CuAg5Zn4Ga2 [No. 25]; r²SCAN; net moment 0.00 μB/atom